crystal, space group, system, functional, remark, result
Ge₁₃Sn, R3m, "neutral interstitial H atom, 42-atom host supercell, Sn-rich regime", OFR2, doubtful: it includes the strain energy of another functional's geometry, defect formation enthalpy ΔHf 1.51 eV
LaAgInGa, F-43m, -, WC, doubtful: it includes the strain energy of another functional's geometry, formation energy -0.40 eV/atom
Al₂FeMn(100) slab, I4̄m2, 3.6-Å-thick slab, r2SCAN, doubtful, work function 3.77 eV
ZnCdGe2O6, R3, -, PBEsol, -, conduction-band effective mass 0.19 m0
Cl₂LiRb, Cmcm, "S dopant on a Cl site (4-fold site), substitution level 1/24", N12-SX, -, calculated widest DOS gap near the Fermi level EF 3.505 eV; calculated E_gap (HOMO-LUMO) 1.747 eV; cell spin magnetic moment 1 Bohr magnetons; maximum site-projected spin moment 0.529 Bohr magnetons
CdF₆KLa, P6̄, -, PBEsol, -, atomic volume 13.9 Å³/atom
Hg2Zn7CdS4Se6, Cm, -, PBEsol, -, formation energy -0.57 eV/atom
Al₄GaIr(010) slab, I4₁/amd, 8.4-Å-thick slab, r2SCAN+rVV10+SOC, doubtful: it includes the strain energy of another functional's geometry, surface energy γ 1.61 J m⁻²